* O_i in an Ru(0001)/a-HfO2/Ru(0001) stack, 2.2 Å from the outermost atomic plane of the electrode at interface 1, 10.5×10¹³ cm⁻²: PBEsol (remark: one site in one model; includes a wider rearrangement of the stack; not checked against measurements) defect formation energy, E_F set by the metal electrode, μ from the total energy of the O2 molecule -3.62 eV
* gas-phase dissociative ionization e⁻ + GeMeBr3 → GeMeBr2 + Br⁺ + 2 e⁻: ωB97M-V//ωB97X-D3(BJ) (remark: not checked against measurements) thermodynamic energy threshold E_thr at 0 K 14.97 eV
* gas-phase reaction ZrCl3(SH) → ZrCl3 + SH: a collision-limit estimate on r2SCAN-D4//PBE0-D3(BJ) (remark: not checked against measurements) log₁₀ of the upper-bound high-pressure-limit rate coefficient in s⁻¹ at 200 °C -22.9, log₁₀ of the upper-bound high-pressure-limit rate coefficient in s⁻¹ at 300 °C -15.9, log₁₀ of the upper-bound high-pressure-limit rate coefficient in s⁻¹ at 400 °C -11.1
* indium gallium oxide (amorphous, 3 In per 1 Ga), O atom (bonded to 2 In and 2 Ga; 3.09 Å from the defect) at an O vacancy holding one H (charge +1; as H on metal; the missing O was bonded to 3 In and 1 Ga; nearest metals Ga at 1.7 Å, In at 2.2 Å, In at 2.5 Å, Ga at 3.3 Å and In at 3.4 Å): r2SCAN (remark: not checked against measurements; a learned potential made the glass; without the cell's charged background, about 0.2 eV higher per unit of positive charge; with the core hole its sign may differ) initial-state O 1s core-level binding energy shift relative to the O average in the defect-free film 0.75 eV, initial-state chemical shift of the O 1s XPS binding energy from the same atom's defect-free value 0.03 eV
* aqueous [Ge(HPO4)(OH)3]⁻, tetrahedral, singlet, ligand bound by 1 phosphoryl O, protonated at phosphoryl O; ligand, in any protonation state: phosphate: B3LYP-D4/C-PCM with 12 explicit outer waters avg. d(Ge–O_phosphoryl) 1.790 Å, average Ge–O distance to the hydroxo ligands 1.769 Å, number of solute–outer water hydrogen bonds with the solute as donor 3, n_HB accepted from outer-shell waters 7
* gas-phase dissociation ZnHPh⁻ → ZnH + Ph⁻: ωB97M-V//ωB97X-D3(BJ) (remark: not checked against measurements; the ion is at best metastable) ΔE of dissociation at 0 K 2.19 eV
* the second transition state in the aqueous cleavage of the Si-O bond of Si(OH)3-OAs(OH)2 (a cluster model of arsenic-doped oxide) by acid hydrolysis with H3O⁺, 3 further explicit waters, etchant at 1 mol/L, associative path; at this point: Si-O breaks and H transfer: B3LYP-D4/C-PCM d(Si–O) for the bond to the leaving group 1.994 Å, absolute value of the imaginary frequency 401 cm-1
* loss of one H atom from adsorbed HCO to the Co/Si-terminated CoSi(100) surface, leaving CO* and H*: harmonic transition-state theory on optB88-vdW//rev-vdW-DF2 (remark: the same calculation in rev-vdW-DF2 missed its lab check on barriers; the saddle is mainly another motion than the bond's breaking) log₁₀ of the forward rate constant k_f (s⁻¹) at 200 °C 9.0, log₁₀ of the forward rate constant k_f (s⁻¹) at 300 °C 9.8, log₁₀ of the forward rate constant k_f (s⁻¹) at 400 °C 10.4, log10 of the site-normalized backward rate constant in s⁻¹ at unit coverages, 300 °C 1.3
* gas-phase reaction e + GaF(NH2) → NH2⁺ + GaF + 2e: B2GP-PLYP-D3(BJ)//ωB97X-D3(BJ) (remark: not checked against measurements) thermodynamic energy threshold E_thr at 0 K 12.30 eV
* an O vacancy in amorphous In-Ga-Zn oxide (In:Ga:Zn = 1:3:6), 154-atom sample no. 8, Fermi level at the conduction band minimum, against ½O2: HSE06 (remark: a learned potential made the glass; not checked against measurements) E_f + E_m (lowest formation energy, long-range migration barrier), q = +2 3.66 eV
* orthorhombic antipolar ZrO2 (space group No. 61, Pbca) containing yttrium on 6.25% of its cation sites and charge-balancing oxygen vacancies on 1.56% of its O sites, ε_xx = ε_yy = -2% referred to the polar phase's (001) plane, this phase's own lowest-energy orientation, one SQS realization, Zr30Y2O63: r2SCAN+rVV10 cell volume per cation 34.00 Å³, mean biaxial stress (tension positive) -0.1 GPa
* gas-phase dissociation AlMe2(OPh) → AlMe2 + OPh: B2GP-PLYP-D3(BJ)//ωB97X-D3(BJ) (remark: not checked against measurements; spin-contaminated) bond strength (BDE, 0 K) 4.56 eV
* wurtzite-type Ga0.75Sc0.25N with yttrium substituted on 8.33% of the cation sites, σ = 0, single SQS configuration, Ga32Sc12Y4N48: HSE06 (remark: not checked against measurements) unit-cell dimension a 3.332 Å, lattice parameter c 5.212 Å
* Ge(111):H (1 H per top Ge), etch step (*Ge)3Ge(OH) + HF(g) → (*Ge)2GeF(OH) + *GeH (HF breaking the Ge-Ge back bond), 1.25 nm² supercell: r2SCAN+rVV10 (remark: this method missed its lab check on barriers; a structure isn't fully relaxed) transition-state energy relative to the separated reactants 1.55 eV
* Pb3InZr5 (space group P6_3/mcm, No. 193), structure optimized with r2SCAN: LAK + Boltzmann transport with a constant mean free path (remark: not checked against measurements) three-axis-averaged transverse orbital Δρ/ρ(0) at Bℓ = 100 T nm (ℓ the mean free path) 4.0 %, three-axis-averaged transverse orbital Δρ/ρ(0) at Bℓ = 1000 T nm (ℓ the mean free path) 69 %, longitudinal orbital magnetoresistance Δρ/ρ at Bℓ = 100 T nm, averaged over three axes 1.7 %, longitudinal orbital magnetoresistance Δρ/ρ at Bℓ = 1000 T nm, averaged over three axes 22 %
* OH-terminated amorphous HfO2 (6.7 OH nm⁻²), reaction [CH3S]* + HfCp(NMe2)3 → NMe2* + [CH3S]Hf(C5H5)(NMe2)2 (HfCp(NMe2)3 = (cyclopentadienyl)tris(dimethylamido)hafnium) at a full inhibitor layer of methanethiol (bound by MeSH + OH* → CH3S* + H2O; 3.3 per nm²), 1.19 nm² surface unit cell: rev-vdW-DF2//r2SCAN+rVV10 (remark: not checked against measurements; one patch of a glass that a learned potential made) reaction energy from the separated reactants to the adsorbed products -0.70 eV, ΔE, separated reactants → separated products -0.09 eV